First-principles data

compound & symmetry & case & method & remark & result & observed \\
\hline
Fe$_4$Pt$_3$Pd & P4/mmm & neutral V$_{\mathrm{Fe}}$ center, calculated in a cell of 32 atoms & DFT (r2SCAN) & - & density of states within about 0.4 eV of the Fermi level 0.619 states/eV per atom; spin polarisation near the Fermi level -51.79 %; net spin moment of the cell 52.77 μB; largest spin moment on one atom 3.281 μB & - \\
Sr$_2$CaLaIr & P4/mmm & - & r²SCAN+rVV10 & - & density of states within about 0.4 eV of the Fermi level 0.734 states/eV per atom & - \\
Zr$_2$NiSi$_2$ & C2/m & - & DFT-PBEsol & - & elastic Debye temperature 496.9 K & - \\
ScAlO$_3$ & - & slab model of the (010) surface, ca. 8 Å thick, in the ordered crystal's own setting & SOGGA & - & electron affinity 1.77 eV & - \\
triclinic BiTaO$_4$ & - & Ge$_{\mathrm{Ta}}$ center (site 1 of 2), substitution level 1/4 & hybrid DFT (HSE06) & - & lattice constant a 5.455 Å; lattice constant b 7.606 Å; lattice constant c 7.694 Å; mean distance from the doped site to its 6 nearest neighbours 1.911 Å; change in volume per atom -4.869 % & - \\
MnCo5Zn2 & I4/mmm & (100) surface, 6.0 Å film & DFT (r2SCAN) & - & density of states within about 0.2 eV of the Fermi level 0.687 states/eV per atom; spin polarisation near the Fermi level -47.12 %; largest spin moment on one atom 3.659 μB & - \\
HfTiV$_2$Ge$_2$ & Cmcm & - & DFT (r2SCAN) & - & lattice constant a 5.164 Å; lattice constant b 14.17 Å; lattice constant c 5.165 Å; density 8.321 g/cm³; mean distance to the nearest neighbour 2.615 Å; mean distance from Ti to its 5 nearest neighbours 2.669 Å & - \\
Zr$_4$CuGa & I422 & neutral Cu$_{\mathrm{Zr}}$ center, calculated in a cell of 24 atoms & r²SCAN+SOC & - & density of states within about 0.4 eV of the Fermi level 0.914 states/eV per atom & - \\
Ta$_3$MoSi$_2$ (110) & Fmm2 & 8.7 Å thin film & WC & doubtful: it includes the strain energy of another functional's geometry & surface energy 2.62 J/m² & - \\
Ba$_2$SrLaRuZnO$_8$ & Amm2 & - & SevenNet-0 (machine-learned potential) & - & highest zone-centre vibration of the computed cell 663.3 cm⁻¹ & - \\
LaIrSiP & P4/nmm & neutral Si$_{\mathrm{Ir}}$ center, 32-atom supercell, elemental reference states & vdW-DF2 & doubtful: it includes the strain energy of another functional's geometry & formation energy 2.75 eV & - \\
Mg5Al9 & R-3m & neutral Al vacancy (site 3 of 3), 56-atom cell, Mg-rich & mBEEF & doubtful: it includes the strain energy of another functional's geometry & formation energy 0.67 eV & - \\
ScSbO$_4$ & P2$_1$/c & - & DFT-PBEsol & - & lowest optical phonon at the zone centre (negative if imaginary) 112.9 cm⁻¹ & - \\
Al3PAs2 & I-4m2 & (100) surface, 7.9 Å film & HSE12 & - & calculated smallest direct gap 2.560 eV & - \\
ZrSiO4 & I41/amd & Ge substituting for Si, 1 in 6 & DFT (r2SCAN) & - & calculated widest gap near the Fermi level 5.204 eV; calculated gap between filled and empty levels 5.204 eV & undoped ZrSiO4 (body-centred tetragonal, I41/amd): band gap = 6.5 eV (approximate) \\
CuCd$_6$InO$_8$ & P$\bar{4}$2m & Na$_{\mathrm{Cd}}$ center (site 3 of 3), substitution level 1/12 & DFT (r2SCAN) & - & density of states within about 0.4 eV of the Fermi level 0.121 states/eV per atom; spin polarisation near the Fermi level -66.04 %; net spin moment of the cell 1.774 μB; largest spin moment on one atom 0.603 μB & - \\
ScGeTaO$_6$ (100) & P4$_2$nm & 9.3 Å thin film & GAM & - & calculated smallest direct gap 2.729 eV & - \\
Sc$_5$GeSe$_5$ & C2/m & - & DFT-PBEsol & - & volume 21.2 Å³ per atom & - \\
Nb$_2$W$_2$Mo (110) & Fmm2 & 7.8 Å thin film & PET-OMat-S (machine-learned potential) & - & surface energy 2.88 J/m² & - \\
Fe7Co2 & P-3m1 & (0001) surface, 7.3 Å film & DFT-PBEsol & - & work function 4.04 eV & - \\
La$_5$RuSn$_2$ (010) & Pbam & 18.7 Å thin film & DFT (r2SCAN) & - & surface energy 0.86 J/m² & - \\
ordered W$_{0.125}$Mo$_{0.875}$ & R$\bar{3}$m & - & MS-B86bl & - & density of states within about 0.4 eV of the Fermi level 0.632 states/eV per atom & - \\
RbCl$_2$F (110) & P4/mmm & 14.0 Å thin film & r²SCAN+rVV10 & - & ionization potential 6.38 eV & - \\
VTi$_3$C$_3$N & R3m & As$_{\mathrm{N}}$ center, substitution level 1/4 & DFT (r2SCAN) & - & substitution energy 5.17 eV & - \\
ordered Cd$_{0.6}$Hg$_{0.4}$Se (11$\bar{2}$0) & R3m & 8.6 Å thin film & BEEF-vdW & - & calculated smallest direct gap 1.007 eV & - \\
LiAg2BiCl6 & R3 & - & hybrid DFT (HSE06) & - & calculated widest gap near the Fermi level 4.339 eV; calculated gap between filled and empty levels 4.339 eV & - \\
Sc4RhAu2Ag & R-3m & - & DFT (r2SCAN) & - & lattice constant a 4.740 Å; lattice constant c 23.16 Å; density 8.669 g/cm³; mean distance to the nearest neighbour 2.833 Å; shortest distance between two atoms 2.769 Å & - \\
SrBiAs (001) & Cmcm & 8.7 Å thin film & hybrid DFT (HSE06) & - & calculated band gap 0.00 eV & - \\
SrSb$_2$ (010) & P2$_1$/m & 6.5 Å thin film & hybrid DFT (HSE06) & doubtful: it includes the strain energy of another functional's geometry & surface energy 0.67 J/m² & - \\
Yb$_5$Sn$_3$ & I4/mcm & neutral C$_{\mathrm{i}}$ center, supercell of 32 atoms, under tin-rich conditions & r²SCAN+D3(BJ) & doubtful: it includes the strain energy of another functional's geometry & formation energy 0.63 eV & - \\
BaSiF$_6$ (001) & Fm$\bar{3}$m & 12.8 Å thin film & r²SCAN+D4+SOC & - & calculated smallest direct gap 7.307 eV & - \\
HgZn4Te5 & Imm2 & (100) surface, 6.5 Å film & DFT-PBEsol & - & ionization potential 5.16 eV & - \\